Cu3Al [#44] by DFT-PBEsol => mean atomic volume 12 Å^3/atom
PbCd5S6 [#146], in the unit cell of PbCd5Se6 by M05-2X => calculated smallest direct gap 4.402 eV
Na4AuIBrCl [#10], -1.6% uniaxial deformation along [001] by DFT-PBEsol (remark: without LO-TO splitting) => highest-frequency Γ mode without LO–TO splitting 196 1/cm
ZrNi5 [Cmmm], +1.6% uniaxial strain along [010] by DFT-HSE06 => calculated bandgap energy 0.0 eV [experimental value: unstrained ZrNi5 (AuBe5 type, F-43m): band gap = 0 eV (a metal, no gap)]
WSiGe [P3212] by DFT-PBEsol => lowest Γ-point phonon frequency excluding acoustic modes (imaginary reported as negative) 128.2 1/cm
BaCaMgTe3 [#63], +3% biaxial (100) strain at constant perpendicular cell length by DFT-r2SCAN (remark: without LO-TO splitting) => highest-frequency Γ mode without LO–TO splitting 273 1/cm
HfSTe [#187] by r2SCAN+rVV10 => mean atomic volume 26 Å^3/atom
B2 CoFe [Pm-3m], -3% biaxial strain in the (111) plane, other dimensions held by PBEsol+DMFT => largest persistent d-electron local moment in the paramagnet 2.254 μB, largest instantaneous d-electron local moment 2.579 μB